1. CaY2TiP4 (P2/m): SCAN+rVV10 N(E) within ~0.2 eV of EF 0.150 states/eV per atom
2. Au4 Pt1 Sr1 (P-6m2), at the lattice parameters of SrPtCu4: TM N(E) within ~0.2 eV of EF 0.184 states/eV per atom
3. Nb4 Ti1 (C2/m): HSEsol N(E) within ~0.2 eV of EF 1.014 states/eV per atom
4. Ag2 Te3 (R-3m): DFT (LDA) N(E) within ~0.2 eV of EF 0.555 states/eV per atom